Compound; Symmetry; Theory; Remark; NbMoCr2C2–NbMoV2C2 mixing energy (P4mm endmembers as reference) [meV atom⁻¹]
CrVMoNbC2; P4mm, No. 99; rVV10; doubtful: it includes the strain energy of another functional's geometry; -24.80